DFT results

Sr2NiAuP2 (P-6m2) by WC → density of states within about 0.2 eV of the Fermi level 0.427 states/eV per atom
Cu1 Mo1 Ni2 (P4/mmm, no. 123), at the lattice parameters of MoPt2Cu by DFT-HSE06 → density of states within about 0.2 eV of the Fermi level 0.455 states/eV per atom
ZrSb2 (P4/nmm) by vdW-DF-cx → density of states within about 0.2 eV of the Fermi level 0.407 states/eV per atom
Pt2 V1 (I4/mmm, no. 139) by DFT-r2SCAN → density of states within about 0.2 eV of the Fermi level 0.592 states/eV per atom, mean Fermi velocity 3.630 10⁵ m/s
Ca1 Li2 Zn2 (I4/mmm, no. 139), at the lattice parameters of CaCu2Zn2 by AM05 → density of states within about 0.2 eV of the Fermi level 0.555 states/eV per atom
Ni1 Ta3 (Pm-3n, no. 223) by TM → density of states within about 0.2 eV of the Fermi level 0.992 states/eV per atom
P2 Pd2 Ta1 (P-3m1, no. 164), at the lattice parameters of ZrPd2P2 by AM05 → density of states within about 0.2 eV of the Fermi level 0.514 states/eV per atom
Cu3 Ge1 S4 (I-42m, no. 121), at the lattice parameters of Ag3GeS4 by DFT-HSE06 → density of states within about 0.2 eV of the Fermi level 0.756 states/eV per atom